DFT results

Ag in the symmetric tilt Σ3(112)/[1-10] GB of fcc Rh, one solute atom per 0.71 nm² | PBEsol (remark: the same calculation in r2SCAN missed its lab check) | lowest segregation energy, referenced to a substitutional site in bulk Rh (negative values favour segregation) -0.37 eV